Computed values

[r2SCAN meta-GGA] AlBN2 (Pmc2_1), uniaxial [100] strain of +3% (remark: doubtful): electron effective mass m* = 0.47 m_0
[revPBE] SrPbAsBr (Pmm2): electron effective mass m* = 0.76 m_0
[DFT (PBE)] geikielite (MgTiO3) (R-3), at a pressure of 2.5 GPa (remark: doubtful): electron effective mass m* = 3.72 m_0
[DFT (PBE)] K3CuCr2O8 (P-3m1): electron effective mass m* = 2.28 m_0
[DFT (PBE)] chalcopyrite AgAlTe2, under biaxial strain of +1.6% in the (001) plane: electron effective mass m* = 0.10 m_0
[r2SCAN+rVV10] Li2MgNb2O7 (I4/mmm): electron effective mass m* = 0.46 m_0
[DFT (PBE)] TiSi2O6 (C2), uniaxial [010] strain of -2.4% (remark: doubtful): electron effective mass m* = 6.51 m_0
[DFT-LDA] Al3PAs2 (P3m1): electron effective mass m* = 0.31 m_0
[r2SCAN meta-GGA] SrPbY4O8 (Amm2): electron effective mass m* = 0.84 m_0
[GFN1-xTB (tight binding)] WMoS3Se (P3m1), under biaxial strain of +2% in the (0001) plane: electron effective mass m* = 0.80 m_0
[DFT (PBEsol)] Ba3Sc2O6 (I4/mmm): electron effective mass m* = 1.09 m_0
[DFT (PBE)] TiSiC2 (P3m1), on the lattice of ZrSiC2: electron effective mass m* = 0.77 m_0
[PBEsol+D3] CuGaCl4 (Cmmm), at a pressure of 2 GPa (remark: doubtful: the gap is so narrow that the bands may be inverted): electron effective mass m* = 0.47 m_0
[PBE+rVV10L] CdBeSSe (R3m): electron effective mass m* = 0.16 m_0
[revPBE+D3(BJ)] Cd2HgSSe2 (I-4m2) (remark: doubtful: the gap is so narrow that the bands may be inverted): electron effective mass m* = 0.03 m_0
[DFT (PBEsol)] Ga2AlN3 (P3m1), at 9 GPa: electron effective mass m* = 0.25 m_0
[r2SCAN meta-GGA] Sr3ZrHfTiO9 (Amm2), under biaxial strain of +0.75% in the (100) plane: electron effective mass m* = 0.82 m_0
[DFT (PBEsol)] Cs2AgInCl6 double perovskite, under biaxial strain of +3% in the (001) plane: electron effective mass m* = 0.32 m_0
[DFT (PBEsol)] CsLiTa2O6 (Pmm2) (remark: doubtful): electron effective mass m* = 0.61 m_0
[DFT (PBE)] WGePbO6 (P2): electron effective mass m* = 1.44 m_0
[DFT (PBEsol)] InGa3Al2N6 (R3), under biaxial strain of +3% in the (0001) plane: electron effective mass m* = 0.17 m_0
[r2SCAN meta-GGA] Mg2ZnO3 (P-3m1), under biaxial strain of +1.2% in the (0001) plane: electron effective mass m* = 0.33 m_0
[r2SCAN meta-GGA] Pb3HfTi2O9 (Cmmm), at 2 GPa (remark: doubtful): electron effective mass m* = 0.78 m_0
[vdW-DF-cx] GePbO2 (P4mm): electron effective mass m* = 0.24 m_0